rev-vdW-DF2 run on B2 YRh in Pm-3m, (110) surface, 14.4 Å film finished: computed band gap = 0.0 eV
PET-OMat-S (machine-learned potential) run on HfTiNbN3 in Imm2, (010) surface, 8.7 Å film finished: surface energy = 1.1 J/m²
PBEsol run on Ta3W3C5 in Cm finished: formation energy = -0.3 eV per atom
PBE run on IrPd in R-3m, (10-11) surface, 7.1 Å film finished: computed band gap = 0.0 eV
r²SCAN run on CoCuAl intermetallic in F-43m, (1 1 0) slab, 5.8 Å film (remark: doubtful: it includes the strain energy of another functional's geometry) finished: surface energy = 1.2 J/m²
HSE06@PBE run on calcium tungsten oxide in I4_1/a, (0 0 1) slab, 11.5 Å film finished: electron affinity = 3.0 eV
r²SCAN run on hafnium titanium silicide HfTiSi4 in P-1, neutral oxygen at an interstitial site, 36-atom cell, from the pure elements (remark: doubtful: it includes the strain energy of another functional's geometry) finished: formation energy = -0.9 eV
r²SCAN run on Hf2Au intermetallic in I4/mmm, (0 0 1) slab, 11.5 Å film finished: work function = 4.1 eV
LDA run on RuCoGa2 in P4/mmm, (110) surface, 8.2 Å film finished: mean distance to the nearest neighbour = 2.449 Å, distance between the film's outermost nuclei = 6.441 Å, shortest distance between two atoms = 2.371 Å
PET-OMat-S (machine-learned potential) run on Na3I2Br in P-6m2 finished: bulk modulus = 16 GPa
PBE run on ZrO2 in P42/nmc, neutral O vacancy, 48-atom cell, Zr-rich (remark: doubtful: it includes the strain energy of another functional's geometry) finished: formation energy = 0.5 eV
MACE-MPA-0 (machine-learned potential) run on sodium lithium tantalum oxide NaLiTa2O6 in R3 finished: shear modulus (Hill average) = 36.38 GPa, Young's modulus (Hill average) = 93.22 GPa, elastic constant C11 = 200.7 GPa, elastic constant C12 = 90.25 GPa, elastic constant C13 = 18.80 GPa, elastic constant C33 = 80.03 GPa